[PBE0] monoclinic zirconium(IV) oxide, Si–Si complex (Si_Zr–Si_Zr) (remark: some electrons of Si_Zr–Si_Zr(-2) may be the host's own): pair binding energy (positive means attraction) for (Si_Zr–Si_Zr)^{2-} formed from Si_Zr^{-} + Si_Zr^{-} = 0.94 eV
[HSE06] monoclinic hafnium(IV) oxide (P2_1/c, No. 14), F–La complex (F_O–La_Hf): pair binding energy (positive means attraction) for E_F at midgap = 0.54 eV, pair binding energy (positive means attraction) for E_F at the CBM = 0.58 eV, pair binding energy (positive means attraction) for neutral pair from neutral constituents = 5.32 eV
[HSE06] α-quartz silicon(IV) oxide (P3_221, No. 154), Hf–Mg complex (Hf_Si–Mg_Si) (remark: the host may rearrange around Hf_Si–Mg_Si(0); the host may rearrange around Mg_Si(0)): pair binding energy (positive means attraction) for neutral pair from neutral constituents = 1.98 eV
[PBE0] ordered Hf0.5Zr0.5O2 (Pc, No. 7), Y–H complex (Y_Hf–H_i), ordered alloy: pair binding energy (positive means attraction) for (Y_Hf–H_i)^{+} formed from Y_Hf^{0} + H_i^{+} = 0.07 eV, pair binding energy (positive means attraction) for (Y_Hf–H_i)^{0} formed from Y_Hf^{-} + H_i^{+} = 0.24 eV, pair binding energy (positive means attraction) for (Y_Hf–H_i)^{2-} formed from Y_Hf^{-} + H_i^{-} = 0.22 eV